At the HSE06+D3(BJ) level, Sb<sub>4</sub>S<sub>2</sub>SeTe<sub>3</sub> (space group Cm, no. 8) shows a theoretical E<sub>g</sub> (direct) of 0.987 eV.
According to DFT-PBEsol, the (110) facet of Au<sub>2</sub>NiMo (space group P4mm, no. 99) (5.8 Å thick film) has a surface energy per unit area of 1.95 J/m2.
According to DFT-PBEsol, the (110) facet of RuNb<sub>2</sub>Ta<sub>2</sub> (space group I4/mmm, no. 139) (6.8 Å thick film) has a surface energy per unit area of 2.70 J/m2.
According to r2SCAN+D3(BJ), the point defect Si<sub>Se</sub> in wurtzite cadmium selenide (1 out of 18) (remark: doubtful: it includes the strain energy of another functional's geometry) has a ΔE<sub>sub</sub> of 4.36 eV.
At the HSEsol level, ordered MgSe<sub>0.5</sub>S<sub>0.5</sub> (space group Fmm2, no. 42) shows a theoretical energy gap of 3.75 eV.
At the hybrid DFT (HSE06) level, the (11-20) facet of GaPdO<sub>2</sub> (space group R-3m, no. 166) (13.2 Å thick film) (remark: doubtful: it includes the strain energy of another functional's geometry) shows a surface energy per unit area of 1.23 J/m2.
At the r2SCAN+rVV10 level, Ti2Cr2C3N (space group R-3m) shows a theoretical energy gap of 0.00 eV.
At the DFT-PBEsol level, the (100) surface of TaSn2 (space group Fddd) (5.6 Å film) shows a workfunction of 4.51 eV.
At the SevenNet-l3i5 (machine-learned potential) level, Ir2Ni10Cu3Au (space group Pmmm) shows an incompressibility of 198 GPa.
At the PBEsol+DMFT level, the point defect Vac<sub>Au</sub><sup>0</sup> in AuFe<sub>4</sub>Ti (space group F-43m, no. 216) (supercell size: 24 atoms) shows a largest lasting magnetic moment of any d shell in the paramagnetic regime of 1.385 μ_B and a largest instantaneous d-shell moment m<sub>inst</sub> of 2.159 μ_B.
At the DFT-PBEsol level, the (010) facet of Ni<sub>5</sub>Pt<sub>6</sub>Si (space group Cmmm, no. 65) (5.8 Å thick film) shows a density of states within about 0.2 eV of the Fermi energy of 1.496 states/eV per atom, a spin polarization P close to the Fermi level of -39.46 % and a largest single-site spin moment (m<sub>max</sub>) of 0.706 μ_B.
According to r2SCAN+D3(BJ), a 2D sheet of ordered WS<sub>1.5</sub>Te<sub>0.5</sub> (space group C2/m, no. 12) (1 layer thick) has a cleavage energy E<sub>cl</sub> of 0.46 J/m2.
According to DFT (r2SCAN), the (001) facet of TlK<sub>2</sub>Br<sub>3</sub> (space group Immm, no. 71) (13.9 Å thick film) has a surface energy per unit area of 0.25 J/m2.
At the SevenNet-l3i5 (machine-learned potential) level, Pb<sub>2</sub>BaC<sub>2</sub>O<sub>6</sub>F<sub>2</sub> (space group R-3m, no. 166) (remark: doubtful: it includes the strain energy of another functional's geometry) shows an E<sub>form</sub> of -1.98 eV atom⁻¹.
At the DD-r2SCANH level, the point defect Vac<sub>Si</sub><sup>0</sup> in calcium silicon nitride (space group I-42d, no. 122) (supercell size: 64 atoms) shows a theoretical occupied-unoccupied gap of 2.461 eV, a total spin moment m<sub>s</sub> of the cell of 4 μ_B and a largest single-site spin moment (m<sub>max</sub>) of 0.618 μ_B.
At the DD-RSH-CAM+SOC level, LuOF (space group R-3m) shows a theoretical energy gap of 8.79 eV.